1. α-cristobalite SiO2(101) with 4.9 single silanols per nm², band of the Si-O stretch of OH bonded to Si (mixed with the motion of the slab's own bonds; 5 modes per cell) at the reacting site after the step O-SiMe3* + Al2Me6 → O-Al2Me5* + SiMe4 (earlier: SiMe3(NMe2) binds at O-H and loses NMe2 as HNMe2), 1.6 nm² cell: DFT-PBEsol (remark: not checked against measurements; the product may have lower forms) infrared intensity (per cell, field normal to the surface) 140 km/mol
2. the reactant complex of the gas-phase ligand exchange Cu(acac)2 + BCl3 → Cu(acac)Cl + BCl2OC(CH3)(CHC(CH3)(O)), doublet; acac: acetylacetonate: PW6B95-D3(BJ)//ωB97X-D3(BJ) (remark: not checked against measurements) enthalpy at 298 K relative to the separated reactants -63.9 kJ/mol
3. 4H-silicon carbide, pair made of Sc replacing Si and Cl replacing C (Sc$_{\mathrm{Si}}$–Cl$_{\mathrm{C}}$), 4H polytype, charge +1, spin 1/2, on the quasi-cubic site of C and the quasi-cubic site of Si, about Cs symmetry, nucleus: Si with 4 C at 1.88 to 1.90 Å, 3.31 Å from the atom with the most spin: hybrid DFT (HSE06) (remark: the isotropic part lacks core polarization) isotropic ²⁹Si hyperfine coupling a -82.2 MHz, axial ²⁹Si hyperfine coupling b (A∥ = a + 2b) -2.14 MHz
4. Si–O cleavage reaction Si(CH$_{3}$)$_{2}$(OH)–OSiH$_{3}$ + 2 HF in water (cluster model of low-k OSG), 3 extra waters included explicitly, relative to the preassociated etchant at 1 M, direct path without adduct, other than the lowest found: PBE0-D3(BJ)/SMD//B3LYP-D4 (remark: this method missed its lab check) Gibbs energy barrier at 25 °C (largest rise from the reactants or any minimum reached first) 82.6 kJ/mol